Calculations on Cs2SnPbI6 (Pmn21) with PBE0 (remark: doubtful: it includes the strain energy of another functional's geometry) yield an energy of mixing ΔE_mix (reference states: CsPbI3 and CsSnI3, both in space group Pnma) of 0.122 meV/atom.
With GGA-PBE, we obtain for Cs4SnPb3I12 (Pm) an energy of mixing ΔE_mix (reference states: CsPbI3 and CsSnI3, both in space group Pnma) of 0.107 meV/atom.